With MACE-MPA-0 (machine-learned potential), we obtain for Pd on the Pt site in hexagonal Pt2B in P63/mmc (1 in 16) a substitution energy of -0.10 eV. Calculations on HfAuIn in P-6m2 with WC (remark: doubtful) yield a density of states within about 0.4 eV of the Fermi energy of 0.488 states/eV per atom.